Calculated properties

GaAl2V3O12 (I-4), (101) surface | r²SCAN (remark: may be polar) | surface energy γ: 0.94 J/m²
monoclinic Mn6VNb2 (Cm) | r²SCAN | elastic shear modulus: 84 GPa | modulus of elasticity in tension: 191 GPa